Computed values

1. low-density amorphous InGaZnO<sub>4</sub> (mass density 4.75 g/cm³) containing an O_i defect: HSE06 (relaxed in HSE06) (remark: a learned potential made the glass; not checked against measurements; it may sooner change its charge at most sites; a lower hop is often missed) standard deviation over sites of the lowest single-hop barrier (charge 0, the O-O bond passes to another pair of O) 0.16 eV